Formula  Space group  Theory  Result  expt.
CaCoSnO4  Imma  r2SCAN+U  effective mass of electrons along the crystallographic b axis 0.33 mₑ; me* along c 0.41 mₑ; me*[100] 0.48 mₑ  -
TiGeSe3  P-1, No. 2  r2SCAN+rVV10  electron effective mass at 3° from [1−10] 1.2 mₑ; electron effective mass at 3° from [110] 3.0 mₑ; electron mass 2° off the ab-plane normal 26 mₑ  -
CuBiLa2Se5  Cmc21, No. 36  r2SCAN+rVV10  me*[100] 0.43 mₑ; effective mass of electrons along the crystallographic b axis 0.48 mₑ; me* along c 0.55 mₑ  -
potassium tricyanomethanide  P-1, No. 2  r²SCAN  electron effective mass at 23° from [10−1] 5.5 mₑ; electron effective mass at 19° from the normal to the ac plane 11 mₑ; electron effective mass at 25° from [101] 15 mₑ  -
phosphorus  Pm, No. 6  r2SCAN+rVV10  electron effective mass at 20° from [101] 0.28 mₑ; electron effective mass at 13° from [10−1] 1.7 mₑ; effective mass of electrons along the crystallographic b axis 5.8 mₑ  P (black phosphorus, Cmce): electron mass 0.38 m_e (single crystal, cyclotron mass, field perpendicular to ab plane, 10.4 meV, cyclotron resonance)
LiMn3(HSeO3)6(SeO3)2  R-3  r2SCAN+U  ab-plane effective electron mass 1.1 mₑ; me* along c 12 mₑ  -
Ho3LiGe2O8F2  C2/c, No. 15  r²SCAN  electron effective mass at 17° from the c axis 0.46 mₑ; effective mass of electrons along the crystallographic b axis 0.54 mₑ; electron effective mass m* along a direction tilted 17° from the reciprocal axis a* 0.55 mₑ  -
K2SrTa2O7  I4/mmm  r²SCAN  ab-plane effective electron mass 0.31 mₑ  -
MnBa2O3  C2/c, No. 15  r2SCAN+U  me*[100] 0.97 mₑ; effective mass of electrons along the crystallographic b axis 1.1 mₑ; electron effective mass perpendicular to the ab plane 13 mₑ  -
TiK3S3  C2/m, No. 12  r2SCAN+rVV10  electron effective mass at 7° from [101] 0.92 mₑ; effective mass of electrons along the crystallographic b axis 1.5 mₑ; electron effective mass along [10−1] 4.0 mₑ  -
BiNa2Cs4Sb  P-6m2, No. 187  r2SCAN+rVV10  ab-plane effective electron mass 0.16 mₑ; me* along c 0.24 mₑ  -
C10H10O2S2  C2/c  r2SCAN+rVV10  effective mass of electrons along the crystallographic b axis 1.7 mₑ; electron mass 16° off the ab-plane normal 3.1 mₑ; electron m* at 16° relative to the a axis 4.2 mₑ  -